formula, symmetry, system, method, result, measured
Pa2OsAs, R-3m, -, r2SCAN meta-GGA, shear modulus 36 GPa; Young's modulus 98 GPa, -
C5VW4, P-6m2, -, r2SCAN meta-GGA, shear modulus 253 GPa; Young's modulus 619 GPa, -
VSiO4, I41/amd, -, r2SCAN meta-GGA, shear modulus 118 GPa; Young's modulus 301 GPa, -
Se4TaTl3, I-43m, -, r²SCAN+rVV10, shear modulus 7.8 GPa; Young's modulus 21.2 GPa, -
Co4LaSi4, I4/m, -, GGA-PBE, shear modulus 57 GPa; Young's modulus 152 GPa, -
CuNi2Pd3Te4, Cm, no spin, r2SCAN meta-GGA, shear modulus 22 GPa; Young's modulus 62 GPa, -
Ir3Li2Os, P6_3/mmc, -, r2SCAN meta-GGA, shear modulus 87 GPa; Young's modulus 225 GPa, -
BaSm2O4, Pnma, -, r²SCAN+rVV10, shear modulus 57 GPa; Young's modulus 146 GPa, -
AlCrNiO4, Imma, -, r²SCAN+U, shear modulus 103 GPa; Young's modulus 267 GPa, -
berlinite (AlO4P), -, -, r2SCAN meta-GGA, shear modulus 33 GPa; Young's modulus 75 GPa, "shear modulus = 33 GPa (berlinite, 298 K, isotropic average, constant electric field)"
B6Mg2V, P6/mmm, -, r2SCAN meta-GGA, shear modulus 184 GPa; Young's modulus 419 GPa, -
InOs2Zn2, I4/mmm, -, r2SCAN meta-GGA, shear modulus 65 GPa; Young's modulus 174 GPa, -
CaPb, Cmcm, -, r2SCAN meta-GGA, shear modulus 18 GPa; Young's modulus 46 GPa, -
HMn2, P-3m1, -, GGA-PBE, shear modulus 181 GPa; Young's modulus 445 GPa, -
AsAuCaPd2, P4/nmm, -, r2SCAN meta-GGA, shear modulus 36 GPa; Young's modulus 96 GPa, -
AlSiYb, P-6m2, -, r2SCAN meta-GGA, shear modulus 51.9 GPa; Young's modulus 124 GPa, -
CoO6Pb2Ta, Fm-3m, -, r2SCAN meta-GGA, shear modulus 104 GPa; Young's modulus 265 GPa, -
Ba2RhIrN2, P-3m1, -, r²SCAN+rVV10, shear modulus 27 GPa; Young's modulus 72 GPa, -
Nb6Ti2Zr, P-3m1, -, GGA-PBE, shear modulus 36 GPa; Young's modulus 98 GPa, -
LiCaSn, P-6m2, -, r2SCAN meta-GGA, shear modulus 29 GPa; Young's modulus 68 GPa, -
YNi2Ge2, I4/mmm, -, r2SCAN meta-GGA, shear modulus 55.4 GPa; Young's modulus 145 GPa, -
MnNi2Ta6, I4/mcm, -, r2SCAN meta-GGA, shear modulus 73.4 GPa; Young's modulus 197 GPa, -
C14 Laves phase KPb2, -, -, r2SCAN meta-GGA, shear modulus 11 GPa; Young's modulus 28 GPa, -
O6Pb2VZr, I4mm, -, r²SCAN+U, shear modulus 43 GPa, -